Within DFT (r2SCAN), Na7NbSe8Si (space group #1) is found to have a crystallographic density D_x of 3.33 g/cm3, a ΔE vs. competing phases of 15 meV per atom and a cohesive energy (E_coh) of 3.42 eV per atom.

Within DFT-PBE, Co2Ga5Mg (space group #58) is found to have an atomic volume of 16.1 Å3/atom.

HfNiO8Ta2 (space group #35) was studied in DFT-PBE, where its atomic volume equals 11.9 Å3/atom.

Within DFT (r2SCAN), CuLiSi (space group #69) is found to have a heat of formation of -0.19 eV per atom.

Within DFT (r2SCAN), Co17Hf2 (space group #166) is found to have a magnetization M of 1.45 μ_B/atom.

Within DFT (r2SCAN), norsethite-type BaC2MnO6 (space group #166) is found to have a crystallographic density D_x of 4.06 g/cm3, a ΔE vs. competing phases of 15 meV per atom and a cohesive energy (E_coh) of 5.83 eV per atom.

Within hybrid DFT (HSE06), BrIrSe (space group #148) is found to have a calculated E_g of 1.89 eV.

Fe6Na3O10 (space group #1) was studied in r2SCAN+U, where its crystallographic density D_x equals 4.55 g/cm3 and its ΔE vs. competing phases equals 48 meV per atom.

Experiment gives In2Te3 (F-43m) a smallest direct gap of 1.14 eV (298 K). Within hybrid DFT (HSE06), In2Te3 (space group #9) is found to have a calculated minimum direct energy gap of 1.31 eV.

Within DFT (r2SCAN), CoCr4FeS8 (space group #216) is found to have a magnetization M of 0.36 μ_B/atom.

Within hybrid DFT (HSE06), Ag3BiS3 (space group #2) is found to have a calculated E_g of 1.79 eV.

In the lab, V2O3F (rutile, P42/mnm) shows a Curie-Weiss temperature of -70 K. V2O3F (space group Imma) was studied in r2SCAN+U+rVV10 fit to orders, where its magnon bandwidth from energy mapping equals 262 meV, its θ_CW (fit to energies of magnetic configurations) equals 133 K and its spin-wave stiffness D from energy mapping equals 171 meV Å².